First-principles data

Within HSE06-D3(BJ)//r2SCAN+rVV10, the reaction O-H* + O-AlMe(OiPr)* → (O)2Al(OiPr)* + CH4 (later ligand exchange; following O-H* + AlMe2(OiPr) → O-AlMe(OiPr)* + CH4; the grafted Al is bonded to one O and one OH of the surface) on α-cristobalite SiO2(101) with 4.9 single silanols per nm² (1.63 nm² cell) (remark: r2SCAN+rVV10 missed its lab check on barriers) is found to have a reaction barrier of 0.84 eV and a reverse activation barrier Ea,r with respect to the adsorbed products of 1.48 eV.